Computed values

1. trigonal ordered Mg0.25Hg0.25Zn0.5S (P3m1), P3m1 site ordering, fraction of unlike pairs = 20%: HSE06@PBE theoretical band gap 1.96 eV
2. SnGeSb4Te8 (Cm), -1.5% biaxial strain in the (100) plane, other dimensions held: PBE+D3(BJ) (remark: doubtful: the gap is so narrow that the bands may be crossed or inverted) theoretical band gap 0.10 eV